Computed values

Crystal; Space group; System; Theory; Remark; ΔE_sub [eV]
In4Ga3Sb7; I-4m2; Ge incorporated on the Ga sublattice (GeGa) (site 2 of 2), 1 in 6; r2SCAN+D3(BJ); doubtful: it includes the strain energy of another functional's geometry; 1.16